Simulation summary

Y3Au2In2 [Cmmm, No. 65] / r²SCAN / field gradient Vzz (In): -8.06 ×10²¹ V/m² / field gradient's asymmetry (In): 0.83 / quadrupole coupling size (In): 150 MHz / highest NQR line (In): 23.6 MHz
K3LiPb3O8 [R-3m, No. 166] / r²SCAN / field gradient Vzz (K): -3.57 ×10²¹ V/m² / field gradient's asymmetry (K): 0.46 / quadrupole coupling size (K): 5.20 MHz / highest NQR line (K): 2.69 MHz / field gradient Vzz (Li): 0.089 ×10²¹ V/m² / field gradient's asymmetry (Li): 0.00
Y3AgS [Pnma, No. 62] / r²SCAN+rVV10 / field gradient Vzz (Ag): -7.90 ×10²¹ V/m² / field gradient's asymmetry (Ag): 0.74 / field gradient Vzz (S): -0.68 ×10²¹ V/m² / field gradient's asymmetry (S): 0.70 / quadrupole coupling size (S): 1.15 MHz / highest NQR line (S): 0.617 MHz
ordered In0.5Ga0.5F2 [C2/c, No. 15] / r²SCAN+rVV10 / field gradient Vzz (In): -5.88 ×10²¹ V/m² / field gradient's asymmetry (In): 0.17 / quadrupole coupling size (In): 110 MHz / highest NQR line (In): 18.2 MHz / field gradient Vzz (Ga): -5.78 ×10²¹ V/m² / field gradient's asymmetry (Ga): 0.93